PW91 gives ZrSiGeC [R3m] a heat of formation of -0.03 eV/atom.
PBEsol predicts that ZrTaGe2 [Pmmm, No. 47] has a heat of formation of -0.39 eV/atom.